First-principles data

Task: estimate the r2SCAN+rVV10 result for monoclinic Br6 Po1 Ru1 (space group C2, #5).
Answer: cell volume per atom 30.7 Å3/atom

In experiments on NiSi (Pnma), the work function is 4.82 eV.
Q: What does DFT (r2SCAN) give for the B20 nickel monosilicide (110) surface (space group P2₁3, #198) (no spin)?
A: The work function is 4.83 eV.

Q: What does DFT (r2SCAN) give for the cubic Cl1 F3 Ge2 (211) surface (space group P2₁3, #198) (remark: perhaps lowered by a distortion)?
A: The surface energy is 0.13 J/m^2.

Task: estimate the DFT (r2SCAN) result for Y2RuO6 (space group P-1).
Answer: magnetization M 0.00 μB/atom

Task: estimate the hybrid DFT (HSE06) result for monoclinic Mn2 O9 W2 (space group C2/c, #15).
Answer: calculated bandgap 2.76 eV

Task: estimate the r2SCAN+rVV10 result for rhombohedral Hf1 Ni1 S3 (space group R3c, #161).
Answer: D_calc 5.94 g/cm3, formation energy ΔEcp relative to the most competing phases 93 meV per atom and cohesive energy 5.36 eV/atom

Task: estimate the r2SCAN+rVV10 result for trigonal Li1 N2 O1 Y1 Zr1 (space group P3m1, #156).
Answer: D_calc 5.20 g/cm3, formation energy ΔEcp relative to the most competing phases 64 meV per atom and cohesive energy 6.29 eV/atom

Task: estimate the DFT (r2SCAN) result for AlIrO3 (space group R3c).
Answer: magnetization M 0.00 μB/atom

Q: What does DFT (PBEsol) give for the cubic Ga1 Ni1 (110) surface (space group P2₁3, #198) (no spin)?
A: The work function is 4.73 eV.

Task: estimate the DFT (r2SCAN) result for WMo6Re2C9 (space group P-62m).
Answer: formation enthalpy -0.14 eV/atom

Task: estimate the DFT (r2SCAN) result for monoclinic Al2 O5 Ru1 (space group C2/c, #15).
Answer: formation enthalpy -2.44 eV/atom

Task: estimate the r2SCAN+rVV10 result for trigonal Bi2 Ir1 Te6 V1 (space group P3, #143) (remark: the magnetic order is undecided).
Answer: magnetization M 0.06 μB/atom

Task: estimate the DFT (r2SCAN) result for tetragonal Au2 Ca1 Mo4 (space group I4/mmm, #139).
Answer: formation enthalpy 0.51 eV/atom

Task: estimate the DFT (r2SCAN) result for rhombohedral Al4 Cu2 Mn1 Ni1 (space group R3̄m, #166).
Answer: D_calc 4.87 g/cm3, cohesive energy 4.03 eV/atom and DOS at EF 0.28 per eV per atom

Task: estimate the DFT (r2SCAN) result for LiBa3RuO6 (space group R-3c).
Answer: magnetization M 0.00 μB/atom

Task: estimate the DFT (r2SCAN) result for triclinic Ir1 O4 Pb1 (space group P1, #1).
Answer: shear elastic modulus 61 GPa and modulus of elasticity 151 GPa

Q: What does r2SCAN+U give for monoclinic Ni2 O10 Si1 W2 (space group Cc, #9)?
A: The calculated bandgap is 3.05 eV.

Q: What does DFT (r2SCAN) give for Li12Ba6Fe6InAl5As16P2 (space group Pmm2)?
A: The maximum local moment m_max is 2.84 μ_B, the Js is 0.00 T, the magnitude of the spin polarisation of the Fermi-level density of states is 0.00 % and the energy of the lowest non-ferromagnetic order relative to the ferromagnetic state is -351 meV per magnetic atom.

Task: estimate the r2SCAN+rVV10 result for the orthorhombic gallium selenide (310) surface (space group Iba2, #45).
Answer: surface energy 0.49 J/m^2

Q: What does DFT (PBEsol) give for Na2CoSn5 (space group C2)?
A: The magnetization M is 0.00 μB/atom.

Q: What does r2SCAN+rVV10 give for BeTiN2 (space group P-4m2)?
A: The cell volume per atom is 9.9 Å3/atom.

Task: estimate the r2SCAN+U result for triclinic Cu4 Fe1 O6 Ti1 (space group P1, #1).
Answer: shear elastic modulus 43 GPa and modulus of elasticity 118 GPa

Q: What does hybrid DFT (HSE06) give for triclinic Ag3 H1 O8 Se2 (space group P1, #1)?
A: The calculated minimum direct band gap is 2.96 eV.

Q: What does r2SCAN+U give for triclinic Nb2 O5 Ti1 (space group P1̄, #2)?
A: The cell volume per atom is 12.0 Å3/atom.

Task: estimate the OFR2 result for cubic Mn1 V1 (space group Pm3̄m, #221).
Answer: magnetization M 0.00 μB/atom

Task: estimate the DFT (r2SCAN) result for tetragonal Ga1 Hf1 N4 Ta1 (space group P4₁, #76).
Answer: cell volume per atom 12.1 Å3/atom

Q: What does DFT (r2SCAN) give for rhombohedral Mg1 Na1 O6 Sc1 W1 (space group R3, #146)?
A: The formation energy ΔEcp relative to the most competing phases is 37 meV per atom and the cohesive energy is 6.02 eV/atom.

Task: estimate the DFT (r2SCAN) result for tetragonal Cd3 Cr8 Ge1 S16 (space group P4̄m2, #115).
Answer: maximum local moment m_max 2.82 μ_B, Js 0.51 T and energy of the lowest non-ferromagnetic order relative to the ferromagnetic state 13 meV per magnetic atom

Task: estimate the r2SCAN+U result for triclinic Nb1 Ni3 O6 (space group P1̄, #2) (remark: the magnetic order is undecided).
Answer: Js 0.00 T, magnitude of the spin polarisation of the Fermi-level density of states 0.00 % and energy of the lowest non-ferromagnetic order relative to the ferromagnetic state -31 meV per magnetic atom

Q: What does r2SCAN+rVV10 give for triclinic Ag2 F11 Ta1 Xe1 (space group P1, #1)?
A: The formation enthalpy is -2.02 eV/atom.

Task: estimate the DFT (r2SCAN) result for tetragonal Al2 Co1 Mn1 Ni2 (space group P4/mmm, #123).
Answer: maximum local moment m_max 3.73 μ_B, Js 0.92 T, magnitude of the spin polarisation of the Fermi-level density of states 10 % and energy of the lowest non-ferromagnetic order relative to the ferromagnetic state 16 meV per magnetic atom

Q: What does r2SCAN+rVV10 give for triclinic C23 F12 K2 N1 P1 Si1 (space group P1, #1)?
A: The B0 is 84 GPa.